DFT results

* OH-terminated anatase TiO2(001) (4.7 terminal OH nm⁻²), O atom (in C3H8O2Ti; bonded to C and Ti) of the adsorbed product of the step (O)2Ti(OiPr)2* + H2O → (O)2Ti(OH)(OiPr)* + iPrOH (earlier: Ti(OiPr)4 binds at O-H and loses OiPr as iPrOH, then the grafted group loses OiPr as iPrOH to another O-H), at a coverage of 0.78/nm²: r2SCAN+rVV10 (remark: the real surface's full reconstruction is left out; the product may have lower forms) bond length O-C 1.43 Å, bond length O-Ti 1.77 Å, height above the adsorbate-free surface's top heavy atom 2.3 Å
* the reaction Zr(N(CH3)2)3(Cp)* + H* → Zr(N(CH3)2)2(Cp)* + HN(CH3)2* on Si-terminated ZrSi2(021) (axes c < a < b): RPBE//rev-vdW-DF2 (remark: the saddle is only one stage's, and another may be higher; DFT didn't follow the whole path) activation barrier from the separately adsorbed reactants 1.59 eV
* monoclinic zirconium oxide (#14), Os-on-Zr substitution (Os_Zr), charge -1, spin 1/2, about C1 symmetry, nucleus: Zr with 7 O at 2.06 to 2.26 Å, 3.19 Å from the atom with the most spin: PBEsol on HSE06 geometries (remark: not checked against measurements) quadrupole coupling eQVzz/h of ⁹¹Zr -19.4 MHz
* gas-phase dissociative electron attachment e⁻ + SePh2 → SePh + Ph⁻: PBE0-D3(BJ)//ωB97X-D3(BJ) (remark: not checked against measurements) thermochemical threshold energy at 0 K 2.09 eV
* a single Zn adatom at a close-packed step of Nb(110): transition-state theory on r2SCAN+rVV10 with PBEsol's prefactor (remark: this method missed its lab check on barriers; the program warned about an electronic state; the slab's magnetism may be an artefact; the prefactor is assumed, and may be tenfold off) rate per path of descending the step by exchange (25 °C) 9.3 s⁻¹, rate per path of descending the step by exchange (100 °C) 1700 s⁻¹, rate per path of descending the step by exchange (250 °C) 600000 s⁻¹, rate per path of descending the step by exchange (400 °C) 1.6e+07 s⁻¹
* gas-phase dissociative ionization e⁻ + MnCp(CO)2(N2) → Mn(CO)2(N2) + Cp⁺ + 2 e⁻: ωB97M-V//ωB97X-D3(BJ) (remark: the double hybrid and the other functionals disagree) thermochemical threshold energy at 0 K 12.57 eV
* transition state of the gas-phase protolysis Mo((CH3)3CN)2(N(CH3)2)2 + CH3OH → Mo((CH3)3CN)2(N(CH3)2)(CH3O) + HN(CH3)2, via the spin-singlet route: ωB97X-D3(BJ) Mo-N distance (breaking bond) 2.16 Å, Mo-N Mayer bond order (breaking bond) 0.64, H-O distance (breaking bond) 1.13 Å, H-O Mayer bond order (breaking bond) 0.62, Mo-O distance (forming bond) 2.31 Å, Mo-O Mayer bond order (forming bond) 0.41
* diamond cubic Si (Fd-3m), Pt on Si's site next to Sb on Si's site, charge 0, spin 1/2, about Cs symmetry, nucleus: Si with 3 Si at 2.33 to 2.35 Å and 1 Sb at 2.53 Å, 4.07 Å from the atom with the most spin: PBEsol on HSE06 geometries (remark: the isotropic part lacks core polarization) isotropic ²⁹Si hyperfine coupling a -11.7 MHz, axial ²⁹Si hyperfine coupling b (A∥ = a + 2b) -3.57 MHz
* amorphous In-Zn oxide (In:Zn = 5:1), In atom (neighbours O at 2.15, 2.23, 2.33, 2.34, 2.51 and 2.56 Å; H at 1.73 Å; nearest metal Zn at 3.29 Å; 1.73 Å from the defect) at an O vacancy with one H 2.8 Å away (charge -1; as H on metal; the missing O was bonded to 3 In; the metals nearest to the vacant site are In at 1.5 Å, In at 1.9 Å, In at 2.3 Å, In at 2.8 Å and In at 3.4 Å): LAK on r2SCAN geometries (remark: such values missed their lab check, which had only other elements; a learned potential made the glass; metals trap two of the electrons, and in HSE06 such forms are almost never as stable as charge +1) quadrupole coupling C_Q of ¹¹⁵In -425 MHz, field-gradient asymmetry η 0.28
* F⁻ attack on a Si(OH)3-N(CH3)SiH3 cluster representing SiCN with Si–N bond rupture in aqueous medium, associative attack at 1 molar etchant, with 3 more water molecules included explicitly: ωB97M-V/SMD//B3LYP-D4 (remark: this method missed its lab check) Gibbs energy of the reactant complex relative to the separated reactants (25 °C) 15.5 kJ/mol, Gibbs energy of the first transition state relative to the separated reactants (Si-F forms, 25 °C) 46.4 kJ/mol, Gibbs energy of the first intermediate relative to the separated reactants (adduct, 25 °C) 33.3 kJ/mol, Gibbs energy of the second transition state relative to the separated reactants (H transfer, 25 °C) 61.6 kJ/mol, Gibbs energy of the second intermediate relative to the separated reactants (adduct, 25 °C) 47.1 kJ/mol, Gibbs energy of the third transition state relative to the separated reactants (H transfer, 25 °C) 51.6 kJ/mol
* the reaction HCOOH* → COOH* + H* on Rh(211) precovered with 5.6 Cl per nm², 1.07 nm² cell: rev-vdW-DF2 (remark: the barrier may be too high, as the path starts above the reactants' lowest state) C-H distance in the transition state (breaking bond) 1.19 Å, magnitude of the transition state's imaginary frequency (rigid slab) 77 cm-1, net Bader charge on the adsorbate in the transition state -0.08 e, zero-point correction to the forward barrier -0.08 eV
* tetragonal strontium titanium oxide (#140), Ni-on-Ti substitution (Ni_Ti), charge -1, spin 1/2, about C1 symmetry, nucleus: Ti with 6 O at 1.89 to 2.04 Å, 3.89 Å from the atom with the most spin: DD-PBE0 on HSE06 geometries (remark: some of the distortion may be the host's own) net spin on the atom (in its Voronoi cell) 0.002 electrons
* fluorinated monoclinic HfO2(001), with 7.6 bridging F per nm², C atom (bonded to H and 2 C; one of 3 alike) of intact adsorbed pyridine, coverage 0.95 per nm²: HSE06 ΔSCF on r2SCAN+rVV10 geometries (remark: not checked against measurements; one of several forms of this termination; the surface is metastable, as it has a lower form) core-level C 1s binding-energy shift (relative to C bonded to H and 2 C in gaseous pyridine, a mean over 3 such atoms) 0.39 eV
* a regular Si-O bond near the interface of SiO2 on the polar faces of Al0.25Ga0.75N, 1.4 Å into the amorphous SiO2 from interface 2, the N face, (000-1), of Al0.25Ga0.75N against SiO2, total charge 0, reaction: Si-O + H2 → Si-H + H-O: RPBE (remark: one path at one site in one model; the bonds that change differ from those named; not checked against measurements) energy of the transition state relative to the neutral site alone and H2 in the gas 3.34 eV
* gas-phase ligand exchange Cu(dmap)2 + SiH2I2 → Cu(dmap)I + SiH2IOCH(CH2N(CH3)2)(CH3), dmap: 1-dimethylamino-2-propoxide: transition-state theory with Eckart tunneling on ωB97M-V//ωB97X-D3(BJ) (remark: not checked against measurements; part of the path wasn't followed, so the barrier may be higher; overstated, as the saddle lies below the reactants) log10 of the reaction probability per collision (100 °C, high-pressure limit) -0.1, log10 of the reaction probability per collision (200 °C, high-pressure limit) -0.9, log10 of the reaction probability per collision (300 °C, high-pressure limit) -2.0, log10 of the reaction probability per collision (400 °C, high-pressure limit) -2.7
* short-circuited Cu/PbZr0.5Ti0.5O3/Cu heterostructure (tetragonal P4mm film, all layers (001)-oriented), 16 cation planes thick, ending in (Zr,Ti)O2 below and PbO above, ordered alloy, fcc Cu strained to fit the film, single domain, at the top electrode: LDA on r2SCAN+rVV10 geometries (remark: the same calculation in r2SCAN+rVV10 missed its lab check; an interface reacted; a band edge may be pinned at the Fermi level; includes any change in the interface's bonding) change in the electron barrier on polarization switching (pointing away from the electrode minus toward it) 0.10 eV